| Compound | Space group | Case | Method | DOS within ~0.4 eV of E_F [states/eV per atom] |
|---|---|---|---|---|
| Ti3B4 | Immm | - | hybrid DFT (HSE06) | 0.247 |
| Ti2TaNi2Al5 | P4/mbm | neutral Al vacancy (next to 4 Al, 4 Ni and 4 Ti), 40-atom cell | hybrid DFT (HSE06) | 0.434 |
| Ir3Si | I4/mcm, no. 140 | Si-site Bi (BiSi), sublattice concentration 1/8 | DFT (LDA) | 0.590 |
| Ti4CuGaN2 | P-6m2 | - | GAM | 0.575 |